Calculated properties

Within DFT (r2SCAN), tetragonal YAgS2 (I41md, tetragonal) is found to have a hull distance of 21 meV/atom, a cohesive energy Ec of 4.77 eV/atom and a ρ of 4.93 g/cm^3. orthorhombic Li8Sb2Se (Immm, orthorhombic) was studied in hybrid DFT (HSE06), where its calculated band gap equals 1.28 eV. monoclinic CsAgZrSe2S (P21/m, monoclinic) was studied in r²SCAN+rVV10, where its electron effective mass along the b axis equals 0.39 m0, its electron mass in a direction 8° away from the perpendicular to the b–c plane equals 1.7 m0 and its effective electron mass at 8° to the c direction equals 4.2 m0. Within r²SCAN+U+rVV10, monoclinic RbNaFe2Cl6 (C2/c, monoclinic) is found to have an average net Bader charge per Rb atom of 0.87 e, an average net Bader charge per Na atom of 0.88 e, an average net Bader charge per Fe atom of 1.33 e and an average net Bader charge per Cl atom of -0.74 e. orthorhombic V3W3Al2 (Pmm2, orthorhombic) was studied in DFT (r2SCAN), where its electronic DOS at the Fermi energy equals 0.83 per eV per atom. Within r²SCAN+rVV10, triclinic C32H24N2O2 (P-1, triclinic) is found to have a mean atomic volume of 9.0 A^3/atom. orthorhombic FeZnGe (Pmmm, orthorhombic) was studied in DFT (r2SCAN), where its modulus of rigidity equals 55.3 GPa, its E-modulus equals 139 GPa, its negative ratio of transverse to axial strain equals 0.25, its ρ equals 6.92 g/cm^3, its incompressibility K equals 93.1 GPa and its elastic anisotropy (universal index) equals 0.98. RbAgPuS3 (Cmcm) was studied in r²SCAN+rVV10, where its splitting between the top valence band and the next same-spin band equals 0.19 eV. tetragonal SrAuZn2Si (I4mm, tetragonal) was studied in DFT (r2SCAN), where its bare intraband plasma frequency ħω_p equals 5.52 eV, its minimum Drude plasma frequency over polarization directions equals 4.89 eV, its energy of the lowest plasmon mode equals 12.40 eV, its percentage of solar radiation absorbed by an opaque slab equals 44 %, its VLT (10 nm film) equals 21 % and its width of the hyperbolic region equals 0.00 eV. Sc3Te3Se (I4132) was studied in r²SCAN+rVV10, where its calculated band gap with SOC equals 0.00 eV. cubic Mn5AuS8 (F-43m, cubic) was studied in DFT (r2SCAN) (remark: metallic, and in good metals electrons carry most of the heat), where its Pugh's ratio B/G equals 6.31, its longitudinal wave speed cL equals 4.49 km s⁻¹, its S-wave velocity VS equals 1.62 km s⁻¹, its average sound velocity equals 1.84 km s⁻¹, its TD equals 207 K and its minimum lattice thermal conductivity κ_min equals 0.61 W/m·K. Within r²SCAN+rVV10, orthorhombic BaAg2ZrS4 (I222, orthorhombic) is found to have an electric field gradient Vzz at Zr of 4.71 ×10²¹ V/m², an asymmetry parameter η of the Zr EFG tensor of 0.26, a modulus of the zirconium nuclear quadrupole coupling e²Qq/h of 20.1 MHz, a highest NQR transition frequency for Zr of 5.94 MHz, an electric field gradient Vzz at S of 5.57 ×10²¹ V/m² and an asymmetry parameter η of the S EFG tensor of 0.16.